Computed values

crystal	space group	case	functional	bulk modulus [GPa]	experiment
FeCoPtNi	Pmmm	-	PET-OMat-S (machine-learned potential)	179	-
CsRbGe2Cl6	Pm	-	PET-MAD-S 1.6 (machine-learned potential)	11	-
Al₂O₃	Pbcn	-	PBEsol	242	Al2O3 (phase not stated): bulk modulus 255 GPa
ordered Nb₀.₅Ta₀.₅C	P4/mmm	-	PBEsol	334	-
SnSi3O8	C2	-	PBE	11	-
In₂GaAl₃P₆	P3m1	-	PET-OMat-S (machine-learned potential)	72	-
ordered RbBr₀.₅I₀.₅	P4/mmm	-	PET-MAD-S 1.6+D3(BJ) (machine-learned potential)	15	-
Ba₃PbO	Pm3̄m	in the Sr₃PbO lattice	MACE-MPA-0 (machine-learned potential)	77	-
wurtzite SiGe	P63mc	-	r2SCAN	85	-
Cd2SnSiO6	Fm-3m	-	MACE-MPA-0 (machine-learned potential)	188	-
ordered GaTe₀.₃₇₅Se₀.₃₇₅S₀.₂₅	Pm	-	PET-OMAD-S+D3(BJ) (machine-learned potential)	37	-
Ni₄TiAl₃	Im3̄m	in the Ni₄Al₃Sn lattice	PET-OMat-S (machine-learned potential)	125	-